Simulation summary

1. Ag5Pd5Sn2 (Pmmm), Pmmm order with 33% unlike pairs: MACE-MPA-0 (machine-learned potential) total energy minus that of the Pmmm configuration in which 67% of pairs are unlike 19.70 meV atom⁻¹